DFT results

compound; system; method; remark; energy change from the stoichiometric interface (relative to N2 at 0 K, uncorrected) [eV per N removed]
wurtzite Al0.67Sc0.33N(0001) film sandwiched between two Mo(110) electrodes under short-circuit boundary conditions; 8 cation planes thick, ordered alloy with zigzag chains of the rarer cation, bcc Mo strained to fit the film, abrupt single-domain model, with 1/3 N removed for each outermost cation at its top interface, polarized toward the top interface; PBEsol with a finer k-mesh on r²SCAN+rVV10 geometries; "not checked against measurements; includes any change in the interface's reconstruction"; 2.67